DFT results

PET-OMat-S (machine-learned potential) predicts that Pt8Ni (I4/mmm) (remark: without LO-TO splitting) has a highest-frequency Γ mode without LO–TO splitting of 173 1/cm.
PET-OMat-S (machine-learned potential) gives TiPtPdAu (I4̄m2) (remark: without LO-TO splitting) a highest-frequency Γ mode without LO–TO splitting of 207 1/cm.